Calculated properties

the reaction 3 [AlH(CH3)2]2(g) + 1/2 [ScBr3]2(g) → Al3Sc(s) + 3 Al(CH3)2Br(g) + 6 CH4(g) was studied in ωB97M(2) with measured sublimation enthalpies and rev-vdW-DF2's formation energy of the solid (remark: the same calculation in ωB97M-V missed its lab check), where its enthalpy of reaction at 298 K equals -1.84 eV.